* Ba2Mg17 in R-3m: DFT (r2SCAN) percent change of axes for 1 percent of volume (a) 0.34, percent change of axes for 1 percent of volume (c) 0.32
* CuAl2-type Zr2Rh: DFT (r2SCAN) percent change of axes for 1 percent of volume (a) 0.22, percent change of axes for 1 percent of volume (c) 0.55
* Co(C2H8N2)(C2O4) in P-1, no. 2: r2SCAN+rVV10 percent change of axes for 1 percent of volume (a) 0.42, percent change of axes for 1 percent of volume (b) 0.12, percent change of axes for 1 percent of volume (c) 0.22
* DyNiSb2 in P4/nmm, no. 129: DFT (r2SCAN) percent change of axes for 1 percent of volume (a) 0.29, percent change of axes for 1 percent of volume (c) 0.42
* ScCoGe in Pnma: DFT (r2SCAN) percent change of axes for 1 percent of volume (a) 0.42, percent change of axes for 1 percent of volume (b) 0.29, percent change of axes for 1 percent of volume (c) 0.29
* PrCuIn in P-62m, no. 189: DFT (r2SCAN) percent change of axes for 1 percent of volume (a) 0.38, percent change of axes for 1 percent of volume (c) 0.25
* Sb2TeSe2 in R-3m, no. 166: r2SCAN+rVV10 percent change of axes for 1 percent of volume (a) 0.16, percent change of axes for 1 percent of volume (c) 0.68
* ScGa3N4 in Cm: DFT (r2SCAN) percent change of axes for 1 percent of volume (a) 0.35, percent change of axes for 1 percent of volume (b) 0.33, percent change of axes for 1 percent of volume (c) 0.31
* AgAl3As2Se2 in P-4m2, no. 115: DFT (r2SCAN) percent change of axes for 1 percent of volume (a) 0.34, percent change of axes for 1 percent of volume (c) 0.33
* huebnerite manganese(II) tungstate: r2SCAN+U percent change of axes for 1 percent of volume (a) 0.34, percent change of axes for 1 percent of volume (b) 0.45, percent change of axes for 1 percent of volume (c) 0.21
* YZn5 in P6/mmm: DFT (r2SCAN) percent change of axes for 1 percent of volume (a) 0.36, percent change of axes for 1 percent of volume (c) 0.29
* ZnC2O4·2H2O in C2/c, no. 15: r2SCAN+rVV10 percent change of axes for 1 percent of volume (a) 0.91, percent change of axes for 1 percent of volume (b) 0.03, percent change of axes for 1 percent of volume (c) 0.36
* ordered CuIn0.5Al0.5Se0.5S1.5 in P1, no. 1: DFT (r2SCAN) percent change of axes for 1 percent of volume (a) 0.35, percent change of axes for 1 percent of volume (b) 0.34, percent change of axes for 1 percent of volume (c) 0.31
* HfZr3O8 in I-42m: DFT (r2SCAN) percent change of axes for 1 percent of volume (a) 0.24, percent change of axes for 1 percent of volume (c) 0.51
* Cu2CdSiSe3S in Cm, no. 8: DFT (r2SCAN) percent change of axes for 1 percent of volume (a) 0.30, percent change of axes for 1 percent of volume (b) 0.28, percent change of axes for 1 percent of volume (c) 0.37
* AgScP2Se6 in P-31c: r2SCAN+rVV10 percent change of axes for 1 percent of volume (a) 0.14, percent change of axes for 1 percent of volume (c) 0.71
* MgV2O5 in Cmcm, no. 63: r2SCAN+U percent change of axes for 1 percent of volume (a) 0.16, percent change of axes for 1 percent of volume (b) 0.47, percent change of axes for 1 percent of volume (c) 0.38
* La2AlN3 in C2/c, no. 15: DFT (r2SCAN) percent change of axes for 1 percent of volume (a) 0.47, percent change of axes for 1 percent of volume (b) 0.32, percent change of axes for 1 percent of volume (c) 0.21
* Sr2Sc2(B2O5)(BO3)2 in P-1, no. 2: DFT (r2SCAN) percent change of axes for 1 percent of volume (a) 0.19, percent change of axes for 1 percent of volume (b) 0.24, percent change of axes for 1 percent of volume (c) 0.38
* Ta3AlC2 MAX phase: DFT (r2SCAN) percent change of axes for 1 percent of volume (a) 0.31, percent change of axes for 1 percent of volume (c) 0.38
* AgCuCdGeSe4 in I-4: r2SCAN+rVV10 percent change of axes for 1 percent of volume (a) 0.28, percent change of axes for 1 percent of volume (c) 0.43
* Sr2Ru3O8 in C2/m, no. 12: DFT (r2SCAN) percent change of axes for 1 percent of volume (a) 0.53, percent change of axes for 1 percent of volume (b) 0.24, percent change of axes for 1 percent of volume (c) 0.22
* Nb2AlC MAX phase: DFT (r2SCAN) percent change of axes for 1 percent of volume (a) 0.33, percent change of axes for 1 percent of volume (c) 0.33
* SrPtIn in Pnma, no. 62: DFT (r2SCAN) percent change of axes for 1 percent of volume (a) 0.39, percent change of axes for 1 percent of volume (b) 0.31, percent change of axes for 1 percent of volume (c) 0.29